1. a-Si3N4 with 4.3 NH2 sites/nm² and 4.3 NH sites/nm², band of the rock of NH2 bonded to Si (the higher in wavenumber of 2 such; one mode per cell) at the reacting site after the step N-H* + Hf(NMe2)4 → N-Hf(NMe2)3* + HNMe2, 1.2 nm² per periodic cell: r2SCAN+rVV10 (remark: not checked against measurements; one small patch, and a learned potential made the glass; the product may have lower forms) infrared band strength per cell for out-of-plane polarisation 16 km/mol